Calculated properties

Compound  Space group  Theory  Atomic volume [Å³/atom]
PtCoAl2  P4/mmm  GGA-PBE  13.2